## Al-for-Hf substitution at the (100)-plane 180° ferroelectric domain wall in o-phase (Pca2_1) Hf₀.₅Zr₀.₅O₂, tetragonal pattern preserved, polar layers aligned, layered cation ordering alternating along c, charge state -1, defect at (0, 0, 0) in the nonpolar parent cell, one defect per 51 Å² of wall area
r2SCAN+rVV10 results
smallest Al bond length, most stable domain-wall configuration: 1.89 Å
net atomic charge of Al from Bader analysis, most stable site at the DW: 2.59 e
shortest Al bond length in the preferred domain: 1.89 Å
Q_B(Al), lower-energy domain: 2.59 e

## paired Al_Hf and V_O at the 180° DW on (010) in o-HfO₂ (Pca2_1), wall: locally Pbca with tetragonal pattern reversed and polar layers in register, charge: +1, defect positions: (0, 0, 0) and (-0.25, -0.25, -0.25) in nonpolar parent cell, site: O (CN 3), wall area per complex: 53 Å²
r2SCAN+rVV10 results
remark: the defect changes its form as the wall passes
smallest Al bond length, most stable domain-wall configuration: 1.83 Å
net atomic charge of Al from Bader analysis, most stable site at the DW: 2.59 e
shortest Al bond length in the preferred domain: 1.83 Å
Q_B(Al), lower-energy domain: 2.59 e